{"compound": "BiSbI6", "system": "sheet, +2% uniaxial strain along a shortest lattice vector, other dimensions held", "method": "DFT-PBE", "me* [m_0]": 0.56}
{"compound": "tantalum pentoxide", "space_group": "#12", "system": "-1% (001) biaxial strain", "method": "DFT (LDA)", "me* [m_0]": 0.43}
{"compound": "Li₄OS", "space_group": "#215", "method": "DFT-r2SCAN", "me* [m_0]": 0.46}
{"compound": "tungsten disulfide", "space_group": "#194", "system": "+2.4% (0001) biaxial strain", "method": "DFT-PBE", "me* [m_0]": 0.42}
{"compound": "Mg₂Hg₂S₃Se", "space_group": "#160", "system": "fixed Cd₂Hg₂S₃Se cell", "method": "DFT-PBE", "me* [m_0]": 0.08}
{"compound": "Cd₂SnMgO₄", "space_group": "#25", "method": "PBE+U", "me* [m_0]": 0.62}
{"compound": "HfZr3Se8", "space_group": "I-42m", "method": "DFT-PBE", "me* [m_0]": 0.21}
{"compound": "SnGeN₂", "space_group": "#46", "system": "+3% (010) biaxial strain", "method": "DFT-PBE", "me* [m_0]": 0.27}